Simulation summary

DFT-PBE gives TiIn₂ (I4/mmm, tetragonal) a mean Fermi velocity of 3.725 10⁵ m/s. PBE+D3 gives GaAlN₂ (P4/mmm, tetragonal) ((001) plane strained biaxially by +1.2%) a volume of 9.1 Å³/atom. PET-OMAD-S (machine-learned potential) gives AgCuAl (P3m1) a bulk modulus of 111 GPa. DFT-PBEsol gives Ti₂NbCN₂ (I4/mmm, tetragonal) a lowest optical phonon at the zone centre (negative if imaginary) of 208.5 cm⁻¹, a resistivity from phonons at 300 K (in the basal plane) of 14.58 μΩ cm, a resistivity from phonons at 300 K (along c) of 29.51 μΩ cm, an electron-phonon coupling constant λ of 0.581 and an electrons' mean free path at 300 K of 5.036 nm.